Simulation summary

- Pb on Al sites at the Σ9 (221)[1-10] STGB in fcc Al, coverage of 1 Pb per 0.48 nm² of grain boundary, loaded in tension perpendicular to the boundary at 0 K without Poisson contraction, 80-site bicrystal supercell with a smallest lateral dimension of 5.6 Å and boundaries separated by 14 Å, strain referenced to the pristine bicrystal's length: DFT-r2SCAN (remark: a rearranged structure's, as it gave way in part first, so it may depend much on the loading steps) distance between the Al–Al neighbours stretched most by the load at the highest stress 6.52 angstrom, radius of the largest void at peak stress, measured to the nearest nucleus 3.4 angstrom, largest lateral slip between neighbouring atoms at the highest stress 2.3 angstrom
- the aqueous oxidation of the Si-Ge bond of SiH(GeH3)2-GeH3 (a cluster model of SiGe) by H2O2 with HCl, 3 further explicit waters, etchant at 1 mol/L, its parts already together, one-step oxidation: ωB97M-V/C-PCM//B3LYP-D4 (remark: this method missed its lab check) relative Gibbs energy of the pre-reactive complex (25 °C, separated reactants as zero) 43.2 kJ/mol, Gibbs energy barrier ΔG‡ from separated reactants, new Si-O and Ge-O bonds, cleaved Si-Ge and O-O bonds and 2 H transfers, 25 °C 151.2 kJ/mol, G(product complex) − G(separated reactants) at 25 °C -382.4 kJ/mol
- tungsten silicide (I4/mmm), Fe in solid solution, chemical potentials bounded by the elemental phases or spontaneous vacancy formation, competing compounds not considered: DFT-r2SCAN (remark: this method missed its lab check; may not be converged with the cell's size; this route is in doubt) Q (V_W mechanism, equilibrium, W-rich, from the most stable site) 10.40 eV, activation energy for W-vacancy-mediated diffusion at equilibrium under Si-rich conditions, referenced to the most stable site 9.30 eV
- bare α-Al2O3(0001), one impact of a neutral 25 eV Ar atom, incident along the normal, on a line that passes 0.74 Å from O 0.1 Å below the top and 1.36 Å from Al at the top, slab at 0 K: r2SCAN molecular dynamics (remark: not checked against measurements; the total energy wasn't well conserved; one trajectory, not a mean) E_kin(reflected Ar) 2.77 eV, percentage of initial kinetic energy retained by the reflected argon 11.1 %
- a 6-atom Re cluster on α-cristobalite SiO2(101) with 2.4 OSiMe3 and 2.4 OH per nm², lowest form found, unreacted with the surface: rev-vdW-DF2 (remark: the same calculation in r2SCAN+rVV10 missed its lab check; may include a change of the surface itself; an atom lies within the surface; rests on an intact structure that is metastable against reacting with the surface) E_f/atom, referenced to the bulk metal 3.38 eV, average energy per atom needed to remove all atoms of the cluster from the surface to vacuum as free atoms 4.71 eV, fragmentation energy, N → 4 + 2 atoms, both fragments adsorbed 7.55 eV
- aqueous cleavage of the Si-C bond of SiH-CH2 at a corner of the cage Si4(CH2)6, whose other corners bear H (a cluster model of SiC) by water, associative mechanism, in pure water, 3 extra water molecules treated explicitly: LC-ωPBE-D3(BJ)/SMD//B3LYP-D4 (remark: this method missed its lab check; the change with temperature is unreliable) base-10 logarithm of the per-bond Eyring rate (s⁻¹) in neat water at 80 °C -21.8, base-10 logarithm of the per-bond Eyring rate (s⁻¹) in neat water at 160 °C -16.8
- a-In-Zn-O (cation ratio In:Zn = 1:2), O atom (bonded to 1 In and 4 Zn; 3.35 Å from the defect) at an O vacancy holding one H (charge -1; as H on metal; the missing O was bonded to 4 Zn; nearest metals Zn at 1.7 Å, Zn at 1.7 Å, Zn at 1.9 Å, Zn at 2.3 Å and Zn at 3.2 Å): DFT-r2SCAN (remark: such values missed their lab check; a learned potential made the glass; it may ionize in a larger cell; metals trap two of the electrons, and in HSE06 such forms are almost never as stable as charge +1; the sign means little, as η is near 1) C_Q(¹⁷O) -2.07 MHz, η_Q 0.94
- adsorbate-free Co(0001), surface Co atom (bonded to 9 Co, and to N of the adsorbate; 0.2 Å above the adsorbate-free surface's top heavy atom) beside intact adsorbed BuNH2, adsorption density 1.19 nm⁻²: PBEsol ΔSCF on r2SCAN+rVV10 geometries (remark: its lab check passed, but had no case like this; its calibration, in a metal, may not carry over; about the mean of a spin-split line) E_B(Co 2p3/2) (E_F = 0, calibrated to one experimental line) 778.25 eV
- a-In-Zn-O (cation ratio In:Zn = 2:1), O atom (bonded to 3 In and 1 Zn at 1.98 to 2.11 Å), sample 7, generated by quenching, no defect introduced: DFT-r2SCAN (remark: such values missed their lab check; a learned potential made the glass) C_Q(¹⁷O) 1.75 MHz, η_Q 0.70
- a-In-Ga-O (cation ratio In:Ga = 1:2), O atom (bonded to 3 Ga at 1.78 to 2.03 Å), sample 8, generated by quenching, no defect introduced: DFT-r2SCAN (remark: such values missed their lab check; a learned potential made the glass) C_Q(¹⁷O) 5.27 MHz, η_Q 0.84
- HfO2 (monoclinic, (001) orientation) on SiO2 (amorphous), interstitial H (charge +1; 3.3 Å into the amorphous SiO2 from the interface; nearest its centre are H at 0.0 Å, O at 1.0 Å and O at 2.2 Å) in a stack: PBEsol on HSE06 geometries (remark: atoms' shifts narrowly missed their lab check; one small model of the interface) defect-induced O 1s BE shift without final-state effects (one atom 3.3 Å from the defect center, lower signed value of the 2 site types there) 0.69 eV, initial-state O 1s BE shift due to the defect for the atom with the higher of 2 distinct values 3.3 Å from its center 0.95 eV, initial-state O 1s XPS shift produced by the defect at a single atomic site 3.4 Å from its center 0.37 eV, defect-induced O 1s BE shift without final-state effects (one atom 3.6 Å from the defect center, lower signed value of the 2 site types there) 0.37 eV, initial-state O 1s BE shift due to the defect for the atom with the higher of 2 distinct values 3.6 Å from its center 0.68 eV, initial-state O 1s XPS shift produced by the defect at a single atomic site 3.7 Å from its center 0.40 eV
- wurtzite cadmium monosulfide, Bi_S: DFT-HSE06 (remark: not checked against measurements) luminescence band width at 300 K for capture of a hole by the defect with charge -1 0.34 eV
- gaseous Si(nPr)F2, name: difluoro(propyl)silicon: binary-encounter-Bethe (BEB) theory on G0W0 levels//ωB97X-D3(BJ) (remark: this method missed its lab check) maximum total electron-impact ionization cross section 13.4 Å²
- zinc-blende BP (F-43m), La on B's site, charge +1, 1 unpaired electron, La relaxed off the site, no free-carrier scattering, 1e20 defects/cm³: r2SCAN + T-matrix and Boltzmann transport (remark: this method missed its lab check on dopants that give free carriers; leaves out scattering by the defect's spin or reorientation; rough, as its electronic state depends on the k-points; rough, as an atom is too loosely held to be harmonic) ⟨τ_ph-def⁻¹⟩ at 1.5 THz (IFC perturbation only) 0.51 ns⁻¹, ⟨τ_ph-def⁻¹⟩ at 2 THz (IFC perturbation only) 2.4 ns⁻¹, ⟨τ_ph-def⁻¹⟩ at 3 THz (IFC perturbation only) 140 ns⁻¹, ⟨τ_ph-def⁻¹⟩ at 4 THz (IFC perturbation only) 200 ns⁻¹, ⟨τ_ph-def⁻¹⟩ at 6 THz (IFC perturbation only) 160 ns⁻¹, ⟨τ_ph-def⁻¹⟩ at 8 THz (IFC perturbation only) 170 ns⁻¹
- interstitial H near the Al2O3/InAs(001) interface, the InAs being In-terminated, 2.0 Å into the InAs from interface 2, the lower cation-terminated (001) face of InAs against Al2O3, bonded to 1 As at charge +1, bonded to 1 In at charge -1: TASK (remark: one site in one model; shallow levels aren't counted; includes a wider rearrangement of the stack) stable charge from the valence band maximum to the conduction band minimum of InAs 1 e
- elemental ruthenium (P63/mmc), Ti-F complex (substitutional Ti and off-center substitutional F on two Ru sites), 3.11 Å pair in a 96-site cell, parent sites 2.65 Å apart, no host atom common to both first shells, F–Ru coordination number 3: DFT-r2SCAN closest F-Ru contact 2.16 angstrom, off-center displacement of F 0.70 angstrom